ordered CoNiGe0.5Si0.5 (P4mm)
functional: r²SCAN
remark: without LO-TO splitting
highest-frequency Γ mode without LO–TO splitting: 441 cm⁻¹

chalcopyrite-type CuPN2, +0.8% uniaxial strain along [001]
functional: r²SCAN
V/N: 10 Å^3/atom

ordered Mg0.25Cd0.75S0.5Se0.5 (R3m)
functional: DSH
calculated direct gap E_g,dir: 1.594 eV

CoNiIr4 (P4/mmm)
functional: PBEsol
compression modulus: 324 GPa